Simulation summary

r2SCAN run on Li-Rh compound LiRh3 [Imm2, #44] finished: superconducting gap Δ = 0.065 meV, superconducting London penetration depth = 35 nm, coherence length ξ = 1200 nm, electronic heat capacity coefficient renormalised by electron-phonon coupling = 11 mJ/(K² mol of formula units), N_↑(E_F) + N_↓(E_F) = 0.81 per eV per atom, plasma frequency = 6.6 eV
PBEsol+SOC run on 1T-rhodium ditelluride [P-3m1, #164] finished: superconducting gap Δ = 0.27 meV, superconducting gap spread = 42 %, superconducting London penetration depth = 49 nm, coherence length ξ = 320 nm, electronic heat capacity coefficient renormalised by electron-phonon coupling = 6.0 mJ/(K² mol of formula units), N_↑(E_F) + N_↓(E_F) = 0.53 per eV per atom